DFT results

At the DFT-r2SCAN level, ordered Si0.5Ge0.5 (space group Pmma) shows a V/N of 21 A^3/atom.